DFT results

formula, space group, system, theory, remark, result
barium phosphide (Ba₅P₄), "Cmce, orthorhombic", biaxially strained by -1.5% in the (001) plane, DFT-r2SCAN, -, "energy relative to the unstrained cell 3.818 meV/atom; mean in-plane stress, positive in tension -1.267 GPa"
Mg2CdZnS4, I-42m, -, PET-OMAD-S+D3(BJ) (machine-learned potential), without LO-TO splitting, highest zone-center phonon 365 cm-1
titanium aluminum carbide (Ti₆Al₂C), "P6̄2m, hexagonal", lattice parameters set to Ti₆Ga₂C values, DFT-PBEsol, -, resistivity at 300 K 54.5 μΩ cm
IrAg2CuAl4, P3m1, +0.8% uniaxial strain along [11-20], PET-MAD-S 1.6 (machine-learned potential), -, "energy relative to the unstrained cell 0.453 meV/atom; uniaxial stress, positive in tension 1.143 GPa"
CsEuS2, P63/mmc, -, DFT-HSE06, -, magnetic moment 1.50 μB/atom
Hf₈Rh₂AgAu intermetallic, "I4/mmm, tetragonal", biaxially strained by -1% in the (110) plane, PET-MAD-S 1.6 (machine-learned potential), without LO-TO splitting, highest zone-center phonon 167 cm-1
chromium germanide (Cr₇Ge), "Pm3̄, cubic", biaxially strained by -1% in the (001) plane, DFT-r2SCAN, without LO-TO splitting, highest zone-center phonon 343 cm-1
SnLiCsBr₄Cl₂, "C2, monoclinic", -, DFT-HSE06, -, calculated band gap 3.38 eV
Rb2LiTeH, P4/mmm, -, PET-OMat-S (machine-learned potential), -, bulk modulus 16 GPa
Y₂SiTe, "P4/mmm, tetragonal", -, DFT-HSE06, -, calculated band gap 0.00 eV
magnesium calcium oxide (Mg₃CaO₄), "Cmmm, orthorhombic", -, DFT-r2SCAN, -, volume 10.4 Å³/atom
calcium rhodium arsenide (Ca₂Rh₃As), "R3̄m, rhombohedral", biaxially strained by +1% in the (0001) plane, DFT-r2SCAN, -, strain normal to the (0001) plane -0.771 %
SbNS2Cl6, Immm, at 0.5 GPa, rVV10, without LO-TO splitting, highest zone-center phonon 1466 cm-1
CsInBr2, R-3m, +0.75% biaxial strain in the (0001) plane, DFT-r2SCAN, -, "energy relative to the unstrained cell 0.168 meV/atom; mean in-plane stress, positive in tension 0.085 GPa"
B1 beryllium telluride, -, -, vdW-DF-cx, -, formation energy 0.06 eV/atom
tantalum niobium nitride (TaNbN₂), "P31m, trigonal", -, DFT-PBEsol, -, formation energy -1.34 eV/atom